Calculated properties

When Mg5ZnCdSe7 (Imm2) is calculated with DFT (PBEsol), the enthalpy of mixing ΔH_mix from the Immm end members Mg5Zn2Se7 and Mg5Cd2Se7 is -0.291 meV/atom.